{"formula": "Ru(hfac)2(CO)2 adsorbed on Ru(0001) precovered with 13.2 Al per nm²", "case": "1.59 nm² cell, hfac: hexafluoroacetylacetonate", "xc": "rev-vdW-DF2", "remark": "this method missed its lab check on clean surfaces; the surface itself rearranges; an adsorbed state may be short-lived; the search may have missed a lower arrangement of the layer; the clean surface was searched harder than the layer", "ΔE_ads relative to the clean surface (positive = weaker adsorption) [eV]": 0.71}
{"formula": "atomic I adsorbed on Ni/Si-terminated NiSi(111) precovered with 0.6 iPr-dad per nm²", "case": "1.54 nm² cell, iPr-dad: 1,4-diisopropyl-1,4-diazabutadiene", "xc": "RPBE//rev-vdW-DF2", "remark": "the same calculation in rev-vdW-DF2 missed its lab check on clean surfaces; the clean surface's cell may differ in width", "ΔE_ads relative to the clean surface (positive = weaker adsorption) [eV]": -0.03}